DFT results

According to r²SCAN with the gap of HSE06, with independent particles, LaCuSe2 (P21/c) has a n_max at 1310 nm of 3.05.